Calculated properties

crystal & space group & functional & result \\
\hline
monoclinic TlPb$_{2}$SbO$_{6}$ & C2/c, monoclinic & DFT-r2SCAN & Sb–O nearest-neighbor distance 1.98 angstrom; Tl–O nearest-neighbor distance 2.24 angstrom; Pb–O nearest-neighbor distance 2.42 angstrom \\
monoclinic Ba$_{2}$Mo$_{3}$O$_{10}$ & C2/m, monoclinic & r²SCAN+U & Mo–O nearest-neighbor distance 1.78 angstrom; Ba–O nearest-neighbor distance 2.73 angstrom \\
tetragonal RhPdAl & I4mm, tetragonal & DFT-r2SCAN & Rh–Al nearest-neighbor distance 2.50 angstrom; Pd–Al nearest-neighbor distance 2.59 angstrom \\
C6H12ClNO2 & P21 & r²SCAN+rVV10 & H–O nearest-neighbor distance 1.01 angstrom; H–N nearest-neighbor distance 1.03 angstrom; C–H nearest-neighbor distance 1.09 angstrom; C–O nearest-neighbor distance 1.22 angstrom; H–Cl nearest-neighbor distance 1.96 angstrom \\
triclinic Mn(N$_{2}$H$_{5}$)$_{2}$(SO$_{4}$)$_{2}$ & P$\bar{1}$, triclinic & r²SCAN+U+rVV10 & N–H nearest-neighbor distance 1.02 angstrom; S–O nearest-neighbor distance 1.48 angstrom; Mn–O nearest-neighbor distance 2.17 angstrom \\
orthorhombic Sc$_{3}$TaCo$_{4}$ & Pmmm, orthorhombic & DFT-r2SCAN & Ta–Co nearest-neighbor distance 2.57 angstrom; Sc–Co nearest-neighbor distance 2.69 angstrom \\
cubic V$_{6}$IrPt & Pm$\bar{3}$, cubic & DFT-r2SCAN & distance between nearest vanadium atoms 2.37 angstrom; V–Ir nearest-neighbor distance 2.66 angstrom; V–Pt nearest-neighbor distance 2.67 angstrom \\
L10 PdHg & - & DFT-r2SCAN & Pd–Hg nearest-neighbor distance 2.86 angstrom \\